First-principles data

Q: What does r²SCAN+D3(BJ) give for a neutral O interstitial in HfSn2S3Se3 [R3] (36-atom cell)?
A: The maximum change in position of a host atom is 0.571 Å.

Task: estimate the HSE06 result for the tetragonal YRhBi2(1 0 0) surface [#129] (d_slab = 9.0 Å) (remark: doubtful: it includes the strain energy of another functional's geometry).
Answer: specific surface energy 0.65 J/m²

Q: What does r²SCAN give for a (100) film of FeNi4 (parent-cubic {211} orientation, thickness of about 7 Å, with replacement of the outermost nickel by platinum)?
A: The density of states within about 0.2 eV of the Fermi energy is 1.031 states/eV per atom, the spin polarization near the Fermi level is -71.67 % and the largest single-site spin moment (m_max) is 3.065 μ_B.

Task: estimate the PET-OMAD-S (machine-learned potential) result for CdSiN2 [I-42d].
Answer: volume per atom 11.8 Å^3/atom

Task: estimate the r²SCAN result for a (001) film of YFe4Sn6 (thickness ≈ 9 Å, indices referred to the ordered cell).
Answer: density of states within about 0.2 eV of the Fermi energy 0.653 states/eV per atom, spin polarization near the Fermi level -44.12 % and largest single-site spin moment (m_max) 2.541 μ_B

Q: What does PET-OMat-S+D3(BJ) (machine-learned potential) give for rhombohedral ZrSHCl [#160]?
A: The bulk modulus K is 51 GPa.

Q: What does r²SCAN+D3(BJ) give for a neutral S vacancy (V_S) (site 7 of 7) in monoclinic WMo3S7Te [#6] (supercell of 24 atoms)?
A: The mean outward relaxation of the nearest neighbours around the defect is -0.025 Å and the maximum change in position of a host atom is 0.077 Å.

Task: estimate the HSE06 result for tetragonal CdHg3Te4 [#121].
Answer: computed energy band gap 0.29 eV

Q: What does rev-vdW-DF2 give for ThSi2-type YSi2 [I41/amd]?
A: The density of states within about 0.4 eV of the Fermi energy is 0.432 states/eV per atom.

Q: What does HSE06 give for a neutral Al-on-As antisite (Al_As) (site 1 of 8) in monoclinic GaAl3As4 [#8] (supercell of 32 atoms)?
A: The computed highest occupied to lowest unoccupied eigenvalue gap is 0.000 eV.

Q: What does r²SCAN give for the (11-20) surface of MoNi2Si3 [R3m] (3.7 Å film)?
A: The density of states within about 0.2 eV of the Fermi energy is 0.577 states/eV per atom.

Q: What does SevenNet-l3i5 (machine-learned potential) give for monoclinic Y2NiSi2 [#12]?
A: The bulk modulus K is 98 GPa.

Q: What does PET-OMat-S (machine-learned potential) give for monoclinic Ru4Ir3RhCo6 [#6]?
A: The bulk modulus K is 226 GPa.

Q: What does r²SCAN give for a neutral Ge vacancy (5-fold site) in Ca2Pt4CuGe3 [P-4m2] (30-atom cell)?
A: The density of states within about 0.4 eV of the Fermi energy is 0.457 states/eV per atom.

Task: estimate the HISS result for Re substituting for Y in YB6 [Pm-3m] (1 in 8).
Answer: density of states within about 0.4 eV of the Fermi energy 0.089 states/eV per atom

Q: What does LDA give for tetragonal In5N2P2Sb [#119] (remark: doubtful: it includes the strain energy of another functional's geometry)?
A: The formation enthalpy is 0.01 eV/atom.

Task: estimate the r²SCAN result for a neutral N vacancy (V_N) (site 1 of 2) in tetragonal Hf5CN4 [#139] (supercell of 50 atoms).
Answer: mean outward relaxation of the nearest neighbours around the defect 0.036 Å and maximum change in position of a host atom 0.062 Å

Q: What does rVV10 give for monoclinic Bi2In3SbTe9 [#8]?
A: The formation enthalpy is -0.21 eV/atom.

Task: estimate the r²SCAN result for substitutional Hf on the Zr site (Hf_Zr) (next to 3 C and 3 N) in trigonal Zr2TiCN2 [#156] (substitution level 1/8).
Answer: length of lattice vector a 3.202 Å, c-axis length 7.770 Å, average distance from the impurity site to the 6 nearest atoms 2.280 Å and relative variation of the volume per atom -0.447 %

Q: What does LDA give for ScSbSeTe2 [C2/m]?
A: The computed energy band gap is 0.72 eV.

Q: What does HSE06 give for trigonal Ba3AlSn2O9 [#164]?
A: The density of states within about 0.4 eV of the Fermi energy is 0.513 states/eV per atom.

Task: estimate the HSE12s result for the monoclinic Li2CaI4(1 1 0) surface [#12] (d_slab = 8.6 Å).
Answer: computed energy band gap 4.93 eV

Q: What does r²SCAN+D3(BJ) give for Br substituting for S (site 4 of 8) in WMo2VS8 [P3m1] (1 in 24)?
A: The density of states within about 0.4 eV of the Fermi energy is 0.124 states/eV per atom, the spin polarization near the Fermi level is -55.25 %, the net spin magnetization integrated over the cell is 1.738 μ_B and the largest single-site spin moment (m_max) is 0.574 μ_B.

Q: What does rVV10 give for a sheet of orthorhombic SnO [#29] (layer number N = 1)?
A: The electron affinity (EA) is 2.79 eV.
In the lab, SnO (P4/nmm) shows an electron affinity of 3.8 eV (printed film about 4 nm thick, UPS).

Task: estimate the SevenNet-l3i5 (machine-learned potential) result for orthorhombic In5AlAs3Sb3 [#38].
Answer: arithmetic mean of the Voigt and Reuss shear moduli 10.76 GPa, Young's modulus (Voigt–Reuss–Hill average) 29.62 GPa, Poisson's ratio ν_H in the Hill approximation 0.377, longitudinal sound speed in the polycrystalline material 2.955 km s⁻¹, v_t (polycrystal) 1.314 km s⁻¹ and elastic-constant Debye temperature T_D 148.1 K

Q: What does HSE06 give for the orthorhombic ZrNiSi2(0 0 1) surface [#63] (d_slab = 5.7 Å)?
A: The computed energy band gap is 0.00 eV.

Task: estimate the HSE06 result for substitutional Cd on the Al site (Cd_Al) (site 1 of 3) in rhombohedral In2Ga3Al3N8 [#160] (16.7% Cd-doped) (remark: doubtful: the moment doesn't fit the electron count, so bands are partly filled on this k-mesh).
Answer: computed largest gap near E_F 1.289 eV, computed highest occupied to lowest unoccupied eigenvalue gap 0.000 eV, net spin magnetization integrated over the cell 0.750 μ_B and largest single-site spin moment (m_max) 0.592 μ_B

Q: What does PBEsol give for substitutional C on the Ge site (C_Ge) (site 2 of 8) in triclinic Ge2Si [#1] (substitution level 1/16)?
A: The energy of substitution is 1.80 eV.

Q: What does TM give for MnIr3Al2 [P4/mmm]?
A: The density of states within about 0.4 eV of the Fermi energy is 0.377 states/eV per atom and the largest single-site spin moment (m_max) is 3.614 μ_B.

Q: What does HISS give for the (100) surface of TaB2 [I41/amd] (9.5 Å film)?
A: The computed energy band gap is 0.00 eV.
In experiments on bulk TaB2 (P6/mmm), the band gap is 0 eV (metallic, no gap).

Task: estimate the PET-OMat-S (machine-learned potential) result for substitutional Pb on the In site (Pb_In) in hexagonal Sc3Pd2In3 [#189] (substitution level 1/9).
Answer: energy of substitution 0.32 eV

Task: estimate the vdW-DF3-opt2 result for SrCaGeO4 [Cmcm] (remark: doubtful: it includes the strain energy of another functional's geometry).
Answer: formation energy referenced to the I4/mmm phases of Ca2GeO4 and Sr2GeO4 13.88 meV atom⁻¹